PBE0-D3(BJ) gives the gas-phase reaction TeCl2 → TeCl + Cl (remark: spin-orbit coupling is treated only roughly) a bond dissociation enthalpy, ΔH_298 of 252.2 kJ mol⁻¹ and a ΔS(298 K, 1 bar) for the reaction of 114 J/(mol K).
PBE0-D3(BJ) predicts that the gas-phase reaction YCp2(SH) → YCp2 + SH (remark: not checked against measurements) has a bond dissociation enthalpy, ΔH_298 of 411.4 kJ mol⁻¹ and a ΔS(298 K, 1 bar) for the reaction of 146 J/(mol K).
ωB97M(2)//PBE0-D3(BJ) predicts that the gas-phase reaction Cr(CO)5(PMe3) → Cr(CO)4(PMe3) + CO (remark: this method missed its lab check) has a bond dissociation enthalpy, ΔH_298 of 194.3 kJ mol⁻¹.
CCSD(T)//PBE0-D3(BJ) predicts that the gas-phase reaction TiI(OMe)3 → Ti(OMe)3 + I has a bond dissociation enthalpy, ΔH_298 of 281.2 kJ mol⁻¹.
PBE0-D3(BJ) gives the gas-phase reaction GeCl4(PH3) → GeCl4 + PH3 (remark: not checked against measurements; a ligand is only loosely held) a bond dissociation enthalpy, ΔH_298 of 4.6 kJ mol⁻¹ and a ΔS(298 K, 1 bar) for the reaction of 84 J/(mol K).
ωB97M-V//PBE0-D3(BJ) predicts that the gas-phase reaction MgCp(NHtBu) → MgCp + NHtBu (remark: not checked against measurements) has a bond dissociation enthalpy, ΔH_298 of 331.2 kJ mol⁻¹, a ΔGr at 298 K and 1 bar of 283 kJ mol⁻¹, a ΔGr at 500 K and 1 bar of 247 kJ mol⁻¹ and a ΔGr at 700 K and 1 bar of 211 kJ mol⁻¹.
CCSD(T)//PBE0-D3(BJ) predicts that the gas-phase reaction InHEt2 → InHEt + Et (remark: not checked against measurements) has a bond dissociation enthalpy, ΔH_298 of 244.8 kJ mol⁻¹.
ωB97M-V//PBE0-D3(BJ) gives the gas-phase reaction BiMe2(OH) → BiMe2 + OH (remark: not checked against measurements) a bond dissociation enthalpy, ΔH_298 of 302.7 kJ mol⁻¹, a ΔGr at 298 K and 1 bar of 260 kJ mol⁻¹, a ΔGr at 500 K and 1 bar of 231 kJ mol⁻¹ and a ΔGr at 700 K and 1 bar of 202 kJ mol⁻¹.